Computed values

- bare Ru(0001) slab, reaction Ru(EtCp)2 → C14H17Ru* + H* (by C-H scission; Ru(EtCp)2 = bis(ethylcyclopentadienyl)ruthenium) at a full inhibitor layer of 2,2,6,6-tetramethyl-3,5-heptanedione (enol) (bound by Hthd → C11H19O2* + ½ H2; 1.9 per nm²), less one molecule per cell,, 1.57 nm² periodic slab model: r2SCAN+rVV10 (remark: the inhibitors move aside, over an unknown barrier) Bader charge of the reacting Ru atom at the transition state 0.07 e, Bader charge of the reacting C atom at the transition state -0.23 e, Bader charge of the reacting H atom at the transition state 0.00 e